Relaxed structures from a DFT study of an As vacancy near the interface of HfO2 on Ga-terminated GaAs(001)

They can include metastable forms and reference structures, such as a clean host or a free molecule. Learned potentials proposed many of the starting structures, and made any amorphous part.

A periodic cell (As39Ga48H2Hf38O87, charge -1), relaxed in r2SCAN:
214
Lattice="11.3358 0 0 0 11.3358 0 0.2078 -0.655 27.7449" pbc="T T T"
Ga 8.296 0.359 0.236
Ga 3.359 10.86 0.226
Ga 5.504 8.313 0.255
Ga 5.912 2.681 0.446
Ga 11.069 3.045 0.382
Ga 2.514 5.538 0.453
Ga 0.404 8.157 0.577
Ga 8.684 5.579 0.779
As 7.194 9.771 1.522
As 4.352 1.276 1.659
As 9.937 1.364 1.737
As 4.205 6.867 1.745
As 1.671 9.816 1.764
As 1.353 4.06 1.886
As 7.158 4.144 1.939
As 10.127 7.038 2.003
Ga 0.123 11.248 3.098
Ga 5.811 11.162 3.076
Ga 2.924 2.657 3.161
Ga 5.692 5.586 3.235
Ga 8.588 8.521 3.173
Ga 8.597 2.707 3.295
Ga 2.912 8.326 3.254
Ga 0.11 5.547 3.39
As 7.165 1.238 4.597
As 1.499 1.288 4.579
As 4.306 4.111 4.601
As 7.164 7.031 4.559
As 4.375 9.792 4.553
As 10.04 9.875 4.582
As 9.993 4.122 4.699
As 1.542 6.961 4.73
Ga 5.764 2.693 6.006
Ga 8.541 5.58 6.022
Ga 0.079 8.426 6.047
Ga 5.756 8.399 6.026
Ga 2.931 11.186 5.984
Ga 8.621 -0.094 6.058
Ga 0.117 2.711 6.064
Ga 2.941 5.512 6.109
As 4.34 1.273 7.393
As 7.174 4.118 7.426
As 9.98 6.983 7.405
As 1.516 9.827 7.445
As 7.178 9.805 7.434
As 10.034 1.317 7.479
As 1.519 4.099 7.49
As 4.368 6.97 7.464
Ga 5.756 -0.108 8.847
Ga 11.379 5.559 8.841
Ga 8.574 8.376 8.844
Ga 0.154 -0.05 8.914
Ga 2.983 2.662 8.881
Ga 8.648 2.764 8.91
Ga 5.752 5.501 8.869
Ga 2.876 8.351 8.869
As 9.987 9.819 10.202
As 7.187 1.294 10.26
As 10.125 4.104 10.347
As 4.292 4.169 10.292
As 1.528 6.859 10.259
As 7.179 6.937 10.27
As 4.338 9.788 10.261
As 1.508 1.416 10.363
Ga 11.408 8.336 11.497
Ga 2.853 -0.149 11.634
Ga 5.786 2.793 11.611
Ga 8.613 5.483 11.643
Ga 8.61 -0.137 11.712
Ga 5.623 8.234 11.66
Ga 2.557 5.16 11.94
Ga 0.62 3.235 12.084
As 10.205 1.445 12.761
As 1.471 9.662 12.949
As 4.228 6.796 13.01
As 7.11 9.582 13.034
As 4.383 1.361 13.109
As 7.206 4.153 13.139
As 9.917 7.067 13.068
Ga 6.252 0.178 14.034
Ga 11.078 10.945 14.02
Ga 8.614 2.472 14.212
Ga 2.851 8.222 14.388
Ga 5.644 5.496 14.481
Ga 8.609 8.535 14.609
O 7.535 1.105 14.933
O 9.728 9.981 14.938
Ga 11.211 6.745 14.992
Ga 4.314 2.478 15.231
O 1.71 6.922 15.216
O 4.536 4.291 15.435
H 3.416 9.197 15.469
O 0.467 -0.075 15.728
O 8.919 2.966 16.039
O 6.022 6.144 16.197
O 5.608 1.725 16.445
O 10.823 5.609 16.447
O 8.298 7.855 16.354
O 11.028 8.121 16.375
O 3.006 2.282 16.469
O 5.613 9.217 16.824
Hf 10.324 10.276 16.913
Hf 1.594 0.948 17.009
Hf 7.69 1.571 17.031
O 3.351 -0.096 17.082
O 0.624 2.774 17.148
O 8.631 -0.096 17.239
O 3.671 7.255 17.228
Hf 10.276 3.826 17.312
Hf 4.343 5.231 17.316
Hf 1.646 7.053 17.282
Hf 6.431 7.609 17.508
O 2.277 5.136 17.612
Hf 9.794 7.248 17.804
O 1.845 9.026 17.822
Hf 3.923 9.476 17.84
Hf 4.464 1.499 18.115
O 11.313 0.303 18.176
O 9.166 5.325 18.386
O 4.096 3.54 18.498
O 9.08 2.406 18.577
O 10.334 9.148 18.606
O 6.499 1.862 18.779
Hf 1.938 3.569 18.815
O 5.469 6.039 18.753
O 0.26 6.994 18.872
O 7.988 7.787 18.873
O 2.415 1.529 19.002
O 4.876 -0.262 19.098
O 11.22 3.893 19.198
O 5.076 8.447 19.344
Hf 0.879 9.025 19.633
Hf 10.577 1.154 19.864
O 2.58 7.275 19.997
O 2.7 10.089 20.105
Hf 9.585 4.71 20.236
Hf 7.646 2.117 20.377
O 8.825 0.458 20.455
Hf 4.549 6.743 20.521
O 2.224 4.567 20.569
O 0.179 10.761 20.653
Hf 7.929 8.055 20.814
Hf 4.854 9.959 20.814
O 7.691 4.114 20.888
O 0.771 1.878 21.077
O 9.717 2.749 21.103
O 9.254 6.551 21.142
Hf 2.287 0.448 21.175
O 5.028 4.766 21.317
O 6.767 9.696 21.287
O 6.464 6.815 21.369
Hf 1.439 6.406 21.452
O 0.502 8.223 21.486
O 11.14 5.101 21.554
O 9.253 9.388 21.61
O 3.503 2.181 21.682
O 6.723 1.144 21.875
O 4.378 8.332 21.952
O 4.161 -0.064 22.132
Hf 3.374 4.067 22.205
Hf 8.068 -0.405 22.301
O 3.201 6.218 22.414
Hf 11.258 3.139 22.466
Hf 6.668 4.976 22.466
Hf 11.068 9.855 22.629
O 1.604 10.758 22.761
Hf 10.028 6.309 23.113
O 9.891 0.168 23.172
O 1.635 3.889 23.232
Hf 4.74 1.481 23.383
O 7.968 6.259 23.38
O 0.682 6.448 23.511
O 6.37 3.066 23.587
O 9.892 4.24 23.554
O 10.106 8.326 23.729
Hf 4.144 7.626 23.86
O 0.337 1.962 24.018
O 5.536 5.653 24.055
O 7.644 10.24 24.101
O 3.914 3.41 24.172
O 4.346 9.776 24.409
O 2.992 1.109 24.484
O 2.3 8.3 24.544
O 6.017 7.995 24.602
Hf 2.413 10.388 24.709
O 5.892 0.716 24.842
O 11.508 10.225 24.782
Hf 1.928 2.909 25.078
Hf 10.56 0.708 25.159
O 3.327 6.123 25.226
O 9.143 2.155 25.31
O 9.642 6.283 25.304
Hf 7.393 6.533 25.329
Hf 6.136 9.863 25.311
Hf 7.132 2.356 25.352
Hf 1.382 6.565 25.414
O 7.759 4.392 25.533
Hf 9.855 4.248 25.588
O 0.606 4.566 25.569
Hf 9.898 8.793 25.636
Hf 4.74 4.693 25.691
O 7.999 8.339 26.138
O 0.521 1.791 26.453
O 9.567 10.673 26.462
O 5.719 3.066 26.648
O 3.083 3.867 26.639
O 11.43 7.926 26.55
O 2.491 10.642 26.618
O 5.839 6.224 26.703
O 7.305 0.931 27.197
O 5.069 9.255 27.166
H 8.234 5.903 27.483
O 1.759 6.29 27.507
O 10.032 3.724 27.581

A periodic cell (As39Ga48H2Hf38O87, charge -1), relaxed in r2SCAN:
214
Lattice="11.3358 0 0 0 11.3358 0 0.2078 -0.655 27.7449" pbc="T T T"
Ga 8.29 0.353 0.23
Ga 3.347 10.855 0.215
Ga 5.487 8.319 0.252
Ga 5.902 2.67 0.444
Ga 11.05 3.038 0.374
Ga 2.494 5.529 0.473
Ga 0.38 8.152 0.588
Ga 8.667 5.57 0.773
As 7.173 9.768 1.533
As 4.33 1.269 1.659
As 9.924 1.359 1.742
As 4.191 6.866 1.749
As 1.656 9.812 1.762
As 1.323 4.042 1.902
As 7.139 4.14 1.939
As 10.1 7.027 2.01
Ga 0.104 11.233 3.103
Ga 5.778 11.155 3.089
Ga 2.895 2.631 3.175
Ga 5.671 5.578 3.239
Ga 8.557 8.504 3.187
Ga 8.571 2.702 3.298
Ga 2.886 8.316 3.256
Ga 0.069 5.529 3.404
As 7.135 1.242 4.601
As 1.481 1.252 4.608
As 4.273 4.105 4.597
As 7.133 7.015 4.586
As 4.343 9.772 4.574
As 10.019 9.86 4.583
As 9.944 4.116 4.732
As 1.514 6.943 4.727
Ga 8.586 -0.109 6.044
Ga 5.721 2.694 6.007
Ga 0.047 8.396 6.047
Ga 2.895 11.133 6.037
Ga 0.089 2.692 6.067
Ga 2.912 5.5 6.115
Ga 8.493 5.572 6.082
Ga 5.72 8.38 6.056
As 4.33 1.25 7.392
As 9.954 6.989 7.441
As 7.16 9.791 7.434
As 9.998 1.294 7.463
As 1.485 4.091 7.49
As 7.065 4.14 7.483
As 4.312 6.957 7.499
As 1.48 9.731 7.502
Ga 2.959 2.645 8.845
Ga 0.071 -0.135 8.891
Ga 5.735 -0.141 8.854
Ga 8.563 2.732 8.852
Ga 11.378 5.572 8.858
Ga 8.538 8.384 8.884
Ga 5.66 5.553 8.993
Ga 2.842 8.26 9.005
As 1.517 1.285 10.236
As 7.183 1.271 10.242
As 9.968 4.15 10.242
As 4.33 9.779 10.278
As 9.934 9.811 10.285
As 4.224 4.081 10.362
As 1.496 6.711 10.438
As 7.127 7.023 10.352
Ga 11.386 8.312 11.547
Ga 5.777 2.693 11.623
Ga 0.462 3.097 11.595
Ga 2.942 -0.098 11.668
Ga 8.55 5.53 11.676
Ga 8.555 -0.074 11.78
Ga 5.677 8.419 11.821
Ga 2.503 4.702 12.169
As 10.24 1.507 12.815
As 1.501 9.678 12.909
As 4.221 6.856 12.975
As 4.329 1.423 13.093
As 7.149 4.176 13.116
As 9.819 7.141 13.103
As 6.954 9.941 13.291
Ga 11.143 10.958 14.001
Ga 8.667 2.643 14.212
Ga 3.174 3.346 14.236
Ga 2.861 8.244 14.397
Ga 5.575 5.534 14.457
Ga 5.959 0.507 14.645
Ga 8.518 8.668 14.63
O 7.626 1.298 14.916
O 9.767 10.026 14.914
Ga 11.177 6.831 14.992
O 1.683 6.959 15.203
O 4.348 4.363 15.338
O 2.406 2.199 15.423
H 3.355 9.25 15.503
O 0.532 -0.129 15.702
O 9.06 3.044 16.043
O 6.037 6.069 16.196
O 8.281 7.874 16.353
O 11.012 8.178 16.382
O 5.78 1.089 16.46
O 10.908 5.68 16.475
Hf 1.662 1.073 16.797
O 5.61 9.166 16.766
Hf 10.414 10.291 16.895
O 3.395 0.001 17.01
Hf 7.813 1.571 17.002
O 8.709 -0.09 17.219
Hf 4.305 5.205 17.235
O 3.657 7.253 17.166
O 0.73 2.858 17.285
Hf 10.359 3.906 17.345
Hf 1.634 7.036 17.278
Hf 6.411 7.568 17.493
O 2.279 5.152 17.712
Hf 3.923 9.491 17.749
Hf 9.786 7.308 17.815
O 1.863 9.023 17.813
O 11.363 0.371 18.099
Hf 4.614 1.379 18.077
O 4.057 3.4 18.176
O 9.183 5.368 18.384
O 9.161 2.433 18.57
O 10.35 9.19 18.621
O 6.559 1.952 18.721
O 5.417 5.984 18.73
O 2.53 1.528 18.925
Hf 1.957 3.534 18.908
O 0.257 7.039 18.88
O 7.964 7.797 18.871
O 4.936 -0.319 19.069
O 11.25 4.005 19.243
O 5.041 8.422 19.291
Hf 0.901 9.033 19.624
Hf 10.61 1.168 19.786
O 2.578 7.292 20.015
O 2.721 10.107 20.095
Hf 9.605 4.754 20.24
O 8.856 0.476 20.416
Hf 7.698 2.147 20.352
Hf 4.542 6.717 20.478
O 2.282 4.603 20.612
O 0.212 10.799 20.632
Hf 7.923 8.067 20.808
Hf 4.825 9.916 20.799
O 7.714 4.135 20.892
O 0.827 1.958 20.961
Hf 2.296 0.47 21.141
O 9.742 2.765 21.089
O 9.269 6.583 21.149
O 5.032 4.759 21.305
O 6.46 6.811 21.341
O 6.76 9.708 21.253
Hf 1.452 6.426 21.474
O 0.521 8.251 21.494
O 11.153 5.129 21.578
O 9.262 9.408 21.581
O 3.493 2.212 21.709
O 6.76 1.18 21.834
O 4.386 8.312 21.946
O 4.185 -0.043 22.083
Hf 8.069 -0.386 22.253
Hf 3.401 4.097 22.27
Hf 11.274 3.147 22.44
Hf 6.669 4.982 22.455
O 3.202 6.228 22.451
Hf 11.07 9.875 22.607
O 1.612 10.789 22.744
Hf 10.031 6.321 23.119
O 9.881 0.18 23.16
O 1.635 3.901 23.248
Hf 4.725 1.474 23.38
O 7.964 6.266 23.374
O 9.912 4.24 23.55
O 0.679 6.471 23.534
O 6.35 3.066 23.579
O 10.095 8.345 23.714
Hf 4.142 7.629 23.86
O 0.342 1.958 23.989
O 7.617 10.249 24.049
O 5.522 5.643 24.052
O 3.906 3.406 24.214
O 4.347 9.791 24.386
O 2.992 1.108 24.482
O 6.013 7.994 24.6
O 2.305 8.307 24.556
Hf 2.407 10.393 24.699
O 5.891 0.722 24.84
O 11.507 10.233 24.764
Hf 10.548 0.715 25.133
Hf 1.916 2.913 25.085
O 9.133 2.161 25.299
Hf 7.121 2.364 25.339
O 3.329 6.132 25.251
O 9.636 6.291 25.301
Hf 7.39 6.541 25.323
Hf 6.14 9.872 25.287
Hf 1.383 6.569 25.431
O 7.753 4.399 25.518
Hf 9.848 4.251 25.579
O 0.602 4.569 25.578
Hf 9.903 8.799 25.623
Hf 4.735 4.7 25.712
O 7.998 8.356 26.12
O 0.503 1.798 26.44
O 9.56 10.68 26.448
O 11.425 7.932 26.555
O 2.48 10.648 26.609
O 5.721 3.068 26.653
O 3.075 3.868 26.66
O 5.843 6.231 26.707
O 7.295 0.922 27.197
O 5.054 9.254 27.155
H 8.228 5.9 27.476
O 1.734 6.279 27.528
O 10.016 3.718 27.574

A periodic cell (As39Ga48H2Hf38O87, net moment 1 μB), relaxed in r2SCAN:
214
Lattice="11.3358 0 0 0 11.3358 0 0.2078 -0.655 27.7449" pbc="T T T"
Ga 8.307 0.361 0.241
Ga 5.515 8.311 0.245
Ga 3.367 10.86 0.21
Ga 5.918 2.681 0.438
Ga 11.07 3.054 0.38
Ga 2.519 5.535 0.46
Ga 0.403 8.161 0.582
Ga 8.684 5.586 0.769
As 7.192 9.779 1.54
As 4.346 1.286 1.656
As 9.942 1.378 1.749
As 4.207 6.877 1.75
As 1.67 9.829 1.76
As 1.349 4.069 1.908
As 7.156 4.155 1.936
As 10.121 7.045 2.009
Ga 5.801 11.18 3.073
Ga 0.127 11.258 3.088
Ga 2.927 2.663 3.164
Ga 5.695 5.6 3.225
Ga 2.908 8.34 3.241
Ga 8.589 8.531 3.176
Ga 8.594 2.727 3.286
Ga 0.101 5.563 3.397
As 1.5 1.29 4.591
As 7.161 1.267 4.595
As 4.313 4.129 4.606
As 7.156 7.044 4.569
As 4.361 9.805 4.558
As 10.041 9.897 4.584
As 9.975 4.143 4.714
As 1.533 6.989 4.733
Ga 8.609 -0.073 6.04
Ga 0.108 2.719 6.047
Ga 5.774 2.723 6.005
Ga 8.526 5.605 6.034
Ga 5.753 8.425 6.019
Ga 0.072 8.455 6.044
Ga 2.924 11.189 5.994
Ga 2.941 5.54 6.087
As 4.367 1.274 7.378
As 9.95 7.039 7.407
As 7.171 9.838 7.429
As 10.019 1.333 7.474
As 1.511 4.123 7.461
As 7.16 4.156 7.476
As 4.356 6.998 7.458
As 1.496 9.842 7.487
Ga 2.99 2.673 8.793
Ga 11.362 5.594 8.768
Ga 0.081 -0.059 8.927
Ga 5.77 -0.088 8.86
Ga 8.636 2.763 8.91
Ga 5.747 5.594 8.899
Ga 2.913 8.388 8.888
Ga 8.544 8.428 8.861
As 4.321 4.115 10.239
As 1.45 6.916 10.213
As 7.19 1.327 10.296
As 1.555 1.4 10.274
As 10.045 4.233 10.302
As 7.15 7.031 10.311
As 4.348 9.835 10.283
As 9.938 9.839 10.28
Ga 2.548 5.175 11.614
Ga 11.331 8.319 11.571
Ga 2.861 -0.12 11.655
Ga 5.803 2.803 11.664
Ga 0.583 3.255 11.658
Ga 8.595 5.638 11.705
Ga 8.58 -0.067 11.786
Ga 5.662 8.372 11.755
As 10.296 1.554 12.851
As 4.14 6.793 12.914
As 1.451 9.685 12.904
As 4.427 1.313 13.077
As 7.189 4.229 13.143
As 9.957 7.023 13.168
As 7.05 9.784 13.295
Ga 11.132 10.968 14.062
Ga 8.672 2.631 14.242
Ga 2.75 8.173 14.332
Ga 5.542 5.534 14.433
Ga 0.196 5.711 14.577
Ga 6.081 0.288 14.675
Ga 8.692 8.525 14.676
Ga 3.706 2.76 14.783
O 7.663 1.234 14.887
O 9.78 10.009 14.934
O 1.625 6.852 15.077
O 4.315 4.37 15.312
H 3.391 9.116 15.379
O 0.555 -0.12 15.742
O 9.024 2.993 16.063
O 5.892 6.14 16.15
O 3.141 2.042 16.283
O 5.807 0.924 16.434
O 11.003 5.539 16.42
O 8.223 7.812 16.355
O 10.926 8.156 16.468
O 5.492 9.146 16.863
Hf 10.456 10.183 16.944
Hf 7.833 1.471 17.015
Hf 1.636 0.896 17.059
O 0.762 2.759 17.138
Hf 1.42 7.019 17.137
O 3.321 -0.229 17.176
O 8.731 -0.191 17.22
O 3.486 7.265 17.211
Hf 10.39 3.809 17.325
Hf 4.234 5.268 17.282
Hf 6.401 7.589 17.492
O 2.203 5.134 17.632
Hf 9.747 7.28 17.833
O 1.695 8.991 17.791
Hf 3.786 9.326 17.927
Hf 4.555 1.376 17.988
O 11.363 0.269 18.203
O 4.087 3.479 18.297
O 9.226 5.286 18.35
O 6.548 1.95 18.647
O 9.165 2.325 18.574
O 5.37 6.049 18.716
O 10.284 9.134 18.723
Hf 1.992 3.547 18.858
O 0.216 6.945 18.868
O 7.936 7.769 18.883
O 2.487 1.513 18.983
O 4.921 -0.187 19.193
O 11.264 3.836 19.218
O 5.056 8.434 19.377
Hf 0.854 8.948 19.658
Hf 10.589 1.124 19.871
O 2.721 10.048 20.036
O 2.559 7.305 20.065
Hf 9.616 4.695 20.221
Hf 7.652 2.106 20.318
O 8.824 0.438 20.443
Hf 4.532 6.736 20.549
O 2.285 4.575 20.584
O 0.209 10.727 20.668
Hf 7.941 8.04 20.825
Hf 4.889 9.963 20.822
O 7.71 4.098 20.857
Hf 2.308 0.412 21.14
O 0.802 1.856 21.069
O 9.728 2.73 21.102
O 9.263 6.527 21.128
O 5.044 4.747 21.311
O 6.785 9.675 21.312
O 6.468 6.795 21.356
Hf 1.46 6.382 21.5
O 0.461 8.168 21.525
O 11.162 5.082 21.551
O 9.258 9.382 21.632
O 3.504 2.166 21.702
O 6.725 1.138 21.821
O 4.393 8.326 21.975
O 4.147 -0.093 22.15
Hf 3.408 4.049 22.236
Hf 8.082 -0.398 22.292
Hf 6.69 4.958 22.446
O 3.233 6.201 22.447
Hf 11.273 3.119 22.458
Hf 11.077 9.845 22.634
O 1.624 10.735 22.753
Hf 10.043 6.308 23.103
O 9.908 0.175 23.166
O 1.649 3.88 23.232
Hf 4.731 1.452 23.385
O 7.984 6.251 23.366
O 0.692 6.422 23.538
O 6.38 3.05 23.573
O 9.913 4.234 23.551
O 10.113 8.314 23.744
Hf 4.162 7.625 23.869
O 0.349 1.962 24.029
O 5.563 5.635 24.059
O 7.672 10.253 24.108
O 3.925 3.398 24.198
O 4.361 9.768 24.432
O 2.997 1.099 24.498
O 2.307 8.29 24.549
O 6.042 7.991 24.593
Hf 2.424 10.379 24.702
O 5.906 0.707 24.843
O 11.512 10.22 24.784
Hf 1.935 2.908 25.086
Hf 10.566 0.702 25.153
O 3.345 6.119 25.249
O 9.148 2.149 25.313
Hf 7.139 2.354 25.334
O 9.642 6.275 25.306
Hf 7.406 6.524 25.315
Hf 6.167 9.856 25.308
Hf 1.398 6.563 25.427
O 7.768 4.388 25.532
Hf 9.867 4.242 25.578
O 0.621 4.559 25.585
Hf 9.902 8.79 25.642
Hf 4.754 4.691 25.698
O 7.999 8.34 26.148
O 0.524 1.791 26.465
O 9.581 10.672 26.48
O 5.734 3.059 26.647
O 11.432 7.919 26.56
O 2.481 10.629 26.619
O 3.097 3.861 26.663
O 5.855 6.226 26.709
O 7.31 0.92 27.213
O 5.082 9.258 27.178
H 8.23 5.919 27.494
O 1.762 6.29 27.53
O 10.037 3.733 27.587

A periodic cell (As39Ga48H2Hf38O87, net moment 1 μB), relaxed in r2SCAN:
214
Lattice="11.3358 0 0 0 11.3358 0 0.2078 -0.655 27.7449" pbc="T T T"
Ga 8.303 0.373 0.238
Ga 5.52 8.321 0.235
Ga 3.365 10.864 0.193
Ga 5.911 2.69 0.433
Ga 11.049 3.065 0.371
Ga 2.503 5.556 0.457
Ga 0.386 8.171 0.564
Ga 8.671 5.591 0.753
As 7.182 9.789 1.542
As 4.33 1.292 1.647
As 4.199 6.896 1.744
As 1.656 9.837 1.748
As 9.926 1.391 1.754
As 1.324 4.082 1.899
As 7.142 4.167 1.932
As 10.104 7.049 1.998
Ga 5.777 11.184 3.078
Ga 0.111 11.259 3.089
Ga 2.898 2.667 3.156
Ga 5.676 5.607 3.227
Ga 2.89 8.355 3.241
Ga 8.57 8.528 3.179
Ga 8.568 2.735 3.294
Ga 0.067 5.563 3.4
As 1.477 1.295 4.598
As 7.129 1.275 4.602
As 4.282 4.136 4.596
As 7.134 7.046 4.584
As 4.335 9.818 4.58
As 10.025 9.891 4.585
As 9.937 4.151 4.736
As 1.516 6.986 4.721
Ga 2.895 -0.129 6.029
Ga 8.583 -0.078 6.03
Ga 5.727 2.729 6.01
Ga 0.054 8.437 6.042
Ga 5.723 8.42 6.039
Ga 0.079 2.72 6.057
Ga 2.917 5.546 6.091
Ga 8.479 5.602 6.079
As 4.32 1.321 7.423
As 9.946 7.022 7.429
As 7.148 9.84 7.431
As 9.983 1.327 7.472
As 1.487 4.131 7.466
As 7.064 4.165 7.514
As 4.326 6.987 7.49
As 1.478 9.809 7.496
Ga 11.366 5.581 8.81
Ga 5.74 -0.077 8.852
Ga 11.377 -0.097 8.903
Ga 8.559 2.746 8.883
Ga 2.958 2.751 8.867
Ga 2.886 8.362 8.934
Ga 8.525 8.418 8.854
Ga 5.634 5.571 9.01
As 1.53 1.35 10.23
As 7.141 1.326 10.307
As 9.979 4.193 10.262
As 1.441 6.884 10.294
As 7.137 7.032 10.319
As 4.358 9.832 10.287
As 9.891 9.842 10.283
As 4.14 4.19 10.469
Ga 2.876 -0.103 11.634
Ga 0.309 2.962 11.627
Ga 11.3 8.328 11.559
Ga 5.747 2.799 11.681
Ga 8.584 5.62 11.688
Ga 8.502 -0.115 11.801
Ga 5.738 8.438 11.775
Ga 2.424 5.397 12.103
As 10.171 1.426 12.861
As 1.48 9.695 12.856
As 4.26 6.964 13.016
As 4.451 1.261 13.112
As 7.169 4.235 13.135
As 10.01 6.946 13.159
As 7.119 9.749 13.356
Ga 11.185 10.934 14.058
Ga 8.642 2.647 14.223
Ga 0.587 5.8 14.243
Ga 2.859 8.369 14.382
Ga 5.573 5.562 14.463
Ga 6.104 0.228 14.746
Ga 8.793 8.434 14.737
Ga 3.736 2.762 14.774
O 7.625 1.286 14.908
O 9.882 9.924 14.946
O 1.672 7.087 15.048
O 4.293 4.397 15.295
H 3.371 9.355 15.462
O 0.641 -0.144 15.728
O 9.118 2.975 16.019
O 11.352 5.252 15.99
O 5.926 6.092 16.202
O 3.245 1.967 16.267
O 8.213 7.811 16.421
O 5.899 0.785 16.529
O 10.836 8.013 16.504
O 5.469 9.088 16.836
Hf 10.562 10.141 16.935
Hf 7.926 1.464 17.008
Hf 1.734 0.85 17.07
O 0.851 2.69 17.144
Hf 1.362 6.945 17.084
O 3.432 7.229 17.142
O 8.866 -0.194 17.182
Hf 10.534 3.838 17.178
O 3.416 -0.264 17.312
Hf 4.24 5.248 17.285
Hf 6.414 7.581 17.51
O 2.215 5.111 17.642
O 1.625 8.958 17.721
Hf 3.732 9.196 17.859
Hf 4.643 1.393 18.035
Hf 9.691 7.368 17.99
O 11.459 0.221 18.2
O 9.34 5.31 18.2
O 4.123 3.476 18.292
O 9.261 2.305 18.534
O 6.646 2.049 18.586
O 5.334 6.088 18.727
O 10.326 9.172 18.764
Hf 2.018 3.52 18.876
O 0.202 6.903 18.855
O 2.534 1.511 19.002
O 7.876 7.844 18.968
O 11.315 3.887 19.132
O 5.011 8.489 19.357
O 5.014 0.099 19.466
Hf 0.905 8.956 19.66
Hf 10.611 1.108 19.819
O 2.542 7.336 20.036
O 2.753 10.059 19.991
Hf 9.664 4.691 20.12
Hf 7.698 2.119 20.296
O 8.852 0.431 20.416
O 2.309 4.589 20.576
Hf 4.511 6.752 20.56
O 0.25 10.725 20.662
O 7.747 4.125 20.815
Hf 4.892 9.998 20.821
Hf 7.921 8.032 20.921
O 0.819 1.875 21.019
O 9.755 2.743 21.038
O 9.294 6.528 21.032
Hf 2.335 0.43 21.108
O 5.046 4.738 21.297
O 6.424 6.792 21.361
O 6.773 9.68 21.368
O 11.162 5.063 21.507
Hf 1.452 6.374 21.472
O 0.456 8.162 21.503
O 9.263 9.392 21.635
O 3.504 2.171 21.716
O 6.797 1.182 21.822
O 4.368 8.339 21.971
O 4.135 -0.104 22.2
Hf 3.414 4.058 22.243
Hf 8.099 -0.369 22.288
Hf 11.269 3.107 22.434
Hf 6.691 4.935 22.419
O 3.232 6.21 22.419
Hf 11.091 9.856 22.619
O 1.629 10.758 22.74
O 9.933 0.203 23.137
Hf 10.048 6.301 23.055
O 1.637 3.882 23.207
O 7.988 6.286 23.288
Hf 4.698 1.451 23.405
O 9.91 4.237 23.518
O 0.692 6.407 23.503
O 6.349 3.055 23.564
O 10.132 8.307 23.722
Hf 4.159 7.641 23.856
O 0.348 1.973 24.02
O 5.576 5.639 24.044
O 7.718 10.285 24.121
O 3.904 3.416 24.206
O 2.987 1.113 24.522
O 6.063 8.01 24.524
O 2.284 8.298 24.516
O 4.356 9.757 24.455
Hf 2.423 10.384 24.686
O 5.906 0.7 24.835
O 11.501 10.23 24.768
Hf 10.561 0.712 25.142
Hf 1.918 2.931 25.083
O 3.337 6.132 25.225
O 9.136 2.158 25.285
Hf 7.127 2.354 25.32
O 9.621 6.277 25.258
Hf 7.398 6.533 25.262
Hf 6.191 9.852 25.296
Hf 1.387 6.58 25.403
O 7.755 4.4 25.482
Hf 9.851 4.25 25.55
O 0.608 4.574 25.566
Hf 9.888 8.806 25.613
Hf 4.75 4.707 25.692
O 7.981 8.35 26.117
O 0.507 1.804 26.455
O 11.405 7.919 26.539
O 9.582 10.682 26.476
O 5.733 3.073 26.637
O 2.462 10.613 26.608
O 3.091 3.885 26.66
O 5.856 6.252 26.678
O 7.309 0.937 27.205
O 5.091 9.268 27.162
H 8.224 5.912 27.461
O 1.752 6.308 27.506
O 10.016 3.738 27.559
